Calculations on a Cd substitutional on Ag (CdAg) (4-fold site) in tetragonal Ba2PdAg3Sb4 [P-4m2] (1 out of 12) with N12 yield a density of states within about 0.4 eV of the Fermi level of 0.413 states/eV per atom.
Calculations on a Ta substitutional on Hf (TaHf) (site 2 of 2) in trigonal ordered Hf0.5Ti0.5N [P-3m1] (11.1% Ta doping) with LDA (VWN) yield a density of states within about 0.4 eV of the Fermi level of 0.377 states/eV per atom.
With HISS, we obtain for a C substitutional on B (CB) in tetragonal ZrCo2BSi [I4mm] (1 out of 5) a density of states within about 0.4 eV of the Fermi level of 0.255 states/eV per atom.
With LDA, we obtain for a neutral vacancy on the Ni sublattice (VNi) (site 2 of 2) in hexagonal FePdNi6 [P-6m2] (periodic cell with 24 atoms) a density of states within about 0.4 eV of the Fermi level of 1.315 states/eV per atom, a spin polarisation near the Fermi level of -53.52 %, a net spin moment of the cell of 19.48 μB and a largest spin moment on one atom of 2.808 μB.